HSE gives Ga substituting for Si (site 7 of 12) in SnSi6 in R3m (2.08% Ga) a theoretical largest spacing between adjacent energy levels near the Fermi level of 0.459 eV and a theoretical E_LUMO − E_HOMO of 0.000 eV.